DFT results

Compound  Symmetry  System  Method  Remark  Result
Br-covered Ge(111)  -  reaction H(g) + Br* → HBr(g) (abstraction by a radical) at a surface Ge atom, 1.25 nm² cell  HSE06-D3(BJ)//r2SCAN+rVV10 with a CCSD(T) cluster correction  not checked against measurements  adsorption energy of the reactant before it reacts (negative values mean binding) -0.01 eV; net reaction energy including product desorption, from separated reactants to separated products -0.72 eV; reaction energy to the adsorbed product state, referenced to the separated reactants, before desorption -1.08 eV; energy of desorption of the gaseous product 0.36 eV
lanthanum-doped HfO2 in the polar Pca2_1 phase, La on 6.25% of cation sites with compensating V_O on 1.56% of O sites  -  (001) film, -2% epitaxial strain, one Hf30La2O63 SQS supercell  r2SCAN+rVV10  -  ρ 10.477 g/cm3; ω_eff of the polar phonons 311 cm-1
gas-phase dissociative electron attachment e⁻ + SiMe(OH) → Si(OH) + CH3⁻  -  -  r2SCAN-D4//ωB97X-D3(BJ)  not checked against measurements  minimum energy thermochemically required for the reaction at 0 K 3.06 eV
hydroxylated wurtzite ZnO(0001) (5.6 bridging OH/nm²)  -  O atom (bonded to H and C, and to Zn of the surface; accepting an H bond from O, donating an H bond to O) of intact adsorbed EtOH, areal coverage of 0.92 per square nanometer  r2SCAN on r2SCAN+rVV10 geometries  the slab has an unscreened polarization field; at best metastable, as a reacted form is lower; a bond of the surface opens  O Bader charge (ground state) -1.24 e; final-state partial charge on O from Bader analysis, including the charge of the core hole -0.74 e; adsorbate's uptake of Bader electrons in response to core ionisation (overstates the charge transfer) 0.24
gas-phase ion-pair formation e⁻ + SiEt2Cl2 → SiEt2Cl⁺ + Cl⁻ + e⁻  -  -  ωB97M-V//ωB97X-D3(BJ)  not checked against measurements  minimum energy thermochemically required for the reaction at 0 K 7.86 eV
exchange reaction HF + [TeOF(OH)4]⁻ ⇌ H2O + [TeOF2(OH)3]⁻ in aq. solution  -  -  PBE0-D3(BJ)/SMD//B3LYP-D4 with no outer waters  not checked against measurements, and ωB97M-V/SMD's mean absolute error on binding constants is 8.1 log units  log10(K_eq) at T = 25 °C 4.7
3C-SiC  F-43m  interstitial H next to interstitial H, in its lowest form at each charge  DFT-r2SCAN  not checked against measurements  lowest principal elastic dipole moment at charge 0 (positive sign: defect expands the lattice) 7.8 eV; middle principal value of the elastic dipole tensor P_ij at q = 0 (positive = expands the crystal) 7.8 eV; highest principal component of the elastic dipole tensor, P_max (charge state 0, positive for expansion of the host) 20.4 eV
CrB-type niobium monoboride  -  monocrystalline with (111) top facet, current flow along [10-1], zero surface specularity  r2SCAN + a Boltzmann size-effect model  not checked against measurements; its bulk resistivity comes from a calculation that missed its lab check  electrical resistivity as a 5 nm thin film at 295 K 22.9 μΩ cm; electrical resistivity as a 10 nm thin film at 295 K 17.0 μΩ cm; electrical resistivity as a 20 nm thin film at 295 K 13.7 μΩ cm
(0001) face of beta-Si3N4 bearing 6.0 NH2 and 6.0 NH species per square nanometre  -  O atom (in CH2O; bonded to C, and to Si of the surface; accepting an H bond from N) of reacted HCHO (turned into CH4NO (with NH2 from the slab, on Si)), areal coverage of 0.67 per square nanometer  HSE06 ΔSCF on r2SCAN+rVV10 geometries  not checked against measurements; other products may be lower  chemical shift ΔE_b of the oxygen 1s binding energy relative to oxygen bonded to carbon in HCHO vapour -3.89 eV
single Mn dopant replacing a host atom 2.4 Å under the Al(111) surface  -  -  RPBE on rescaled rev-vdW-DF2 geometries  the same calculation in rev-vdW-DF2 missed its lab check on pure metals  substitutional incorporation energy of an isolated Mn atom, with the displaced Al placed in solid Al -3.55 eV; segregation energy ΔE_seg referenced to a like site 4.7 Å beneath the surface (negative values favour this site) 0.14 eV
the aqueous cleavage of the Si-Ge bond of Si(GeH3)(OH)2-GeH3 (a cluster model of SiGe) by HF2⁻  -  3 further explicit waters, etchant at 1 mol/L, associative path  ωB97M-V/SMD//B3LYP-D4  this method missed its lab check  electronic energy of the product complex relative to the isolated reactants -154.8 kJ/mol
amorphous InGaZnO4 with 6.9 OH per nm²  -  reaction O-H* + SnMe4 → O-SnMe3* + CH4 (first ligand exchange), 1.16 nm² cell  r2SCAN+rVV10  one patch of a glass that a learned potential made  E_HOMO (slab, vs. vacuum, before reaction) -5.87 eV; energy of the slab's lowest unoccupied state relative to the vacuum level before reaction -4.00 eV; change in outward dipole moment per cell from the initial surface to the transition state 0.43 e Å
gaseous NbCl3⁻  -  quartet, anion of: niobium trichloride  ωB97M-V//ωB97X-D3(BJ)  the doublet is spin-contaminated, so the true gap may differ much  relative electronic energy of the doublet state (quartet = 0) 0.50 eV
monoclinic HfO2  P21/c  Ni on Hf's site, charge 0, spin 1, about C1 symmetry, nucleus: O with 1 Ni at 2.08 Å and 3 Hf at 2.09 to 2.20 Å, 2.08 Å from the atom with the most spin  DFT-HSE06  the ground state is unsure  isotropic ¹⁷O hyperfine constant A_iso -27.2 MHz; ¹⁷O anisotropic HFCC A_aniso (A∥ = A_iso + 2A_aniso) -6.27 MHz; ¹⁷O quadrupole coupling constant -1.79 MHz; asymmetry of the EFG tensor 0.23; net unpaired spin inside the atomic Voronoi polyhedron 0.071 electrons; atomic s spin population ρ_s (PAW sphere) 0.007 electrons
bare C54-phase TiSi2(001)  -  reaction [C4H7O]* + Hf(NMe2)4 → NMe2* + [C4H7O]Hf(NMe2)3* (Hf(NMe2)4 = tetrakis(dimethylamido)hafnium) at a full inhibitor layer of butanal (bound by butanal → C4H7O* + H*; 3.8 per nm²), 1.57 nm² of surface per supercell  optB88-vdW//r2SCAN+rVV10  not checked against measurements; from a constrained structure, not a true saddle; the slab has a lower form  transition-state level, with the zero of energy at the separated reactants 0.43 eV; activation energy from the adsorbed state 1.73 eV
the reaction CH3CH(CH3)O* → CH3C(CH3)O* + H* on Mo(110)  -  -  rev-vdW-DF2  not checked against measurements  energy change of the surface reaction, each species adsorbed on its own 0.02 eV
amorphous In-Ga-Zn oxide (In:Ga:Zn = 3:1:1)  -  O atom (bonded to 4 In; 3.42 Å from the defect) at an O vacancy (charge +2; the missing O was bonded to 4 In; nearest metals In at 2.3 Å, In at 2.4 Å, In at 2.5 Å, In at 2.6 Å and In at 3.6 Å)  DFT-r2SCAN  such values missed their lab check; a learned potential made the glass  ¹⁷O quadrupolar coupling constant C_Q 2.87 MHz; asymmetry η_Q of the quadrupole coupling tensor 0.31
α-cristobalite SiO2(101) slab terminated by 4.9 single Si–OH groups per nm² of surface  -  etch step (*O)2SiF2 + CH3F(g) → (*O)SiF3 + *OCH3 (CH3F breaking the Si-O back bond; once the site has reacted with 1 HF), simulation box with 1.63 nm² in-plane area  r2SCAN+rVV10  -  equilibrium length of the product's new Si-F bond 1.57 angstrom; equilibrium length of the product's new O-C bond 1.45 angstrom
gas-phase dissociative electron attachment e⁻ + Sn(nBu)Cl2 → Sn(nBu)Cl + Cl⁻  -  -  ωB97M-V//ωB97X-D3(BJ)  not checked against measurements  minimum energy thermochemically required for the reaction at 0 K -1.03 eV
the gas-phase dissociative ionization e⁻ + AlH3(SMe2) → AlH3 + Me2S⁺ + 2 e⁻  -  -  B2GP-PLYP-D3(BJ)//ωB97X-D3(BJ)  not checked against measurements  minimum energy thermochemically required for the reaction at 0 K 9.41 eV
Mo3Ir  Pm-3n, No. 223  cell and coordinates from the r²SCAN meta-GGA  DFT-PBEsol  the lattice has imaginary phonons at 295 K in one or more functionals  Sharvin conductance per unit area through the (001) plane 0.816 ×10¹⁵ S/m²; Sharvin conductance per unit area through the (110) plane 0.901 ×10¹⁵ S/m²; Sharvin conductance per unit area through the (111) plane 0.957 ×10¹⁵ S/m²
gas-phase reaction AsH2(OMe) → AsH + MeOH  -  -  CCSD(T)//PBE0-D3(BJ)  not checked against measurements; the products need a change of spin  ΔH‡_298K for a single step 209.0 kJ/mol
isolated neutral Nb–Xe diatomic system  -  lowest electronic state found, head-on collision, vs. center-of-mass energy  scalar-relativistic Hartree-Fock  not checked against measurements  minimum internuclear distance at a collision energy of 1 eV 2.624 angstrom; minimum internuclear distance at a collision energy of 3 eV 2.300 angstrom; minimum internuclear distance at a collision energy of 10 eV 1.951 angstrom; minimum internuclear distance at a collision energy of 30 eV 1.630 angstrom; minimum internuclear distance at a collision energy of 100 eV 1.287 angstrom; minimum internuclear distance at a collision energy of 300 eV 0.986 angstrom
amorphous Ga-Zn oxide (Ga:Zn = 1:1)  -  Ga atom (neighbours O at 1.87, 1.89 and 1.89 Å; nearest metal Zn at 3.07 Å; 1.91 Å from the defect) with the most spin in its sphere at an O vacancy holding one H (charge 0; as H on metal; the missing O was bonded to 2 Ga and 1 Zn; nearest metals Ga at 1.9 Å, Ga at 1.9 Å, Zn at 2.0 Å, Ga at 3.6 Å and Ga at 3.6 Å)  DFT-r2SCAN  not checked against measurements; a learned potential made the glass; it may ionize in a larger cell; this method's Ga and In couplings were 30 to 70% too small in two measured radicals; the isotropic part lacks core polarization; this form is never the stable one in HSE06  isotropic component of the ⁶⁹Ga hyperfine coupling tensor 3445 MHz; smallest-magnitude principal value of the ⁶⁹Ga hyperfine tensor 3378 MHz; ⁶⁹Ga HFC tensor principal value of intermediate magnitude 3379 MHz; largest-magnitude principal value of the ⁶⁹Ga hyperfine tensor 3577 MHz